DFT results

formula	symmetry	system	method	average linear-response Hubbard U [eV]	mean extended Hubbard parameter V for metal–ligand pairs (linear response) [eV]	fraction of d character at the top of the valence band in PBEsol+U+V [%]
MnCrO2(OH)2	P21/c	element: Mn	PBEsol+U+V	7.30	0.94	25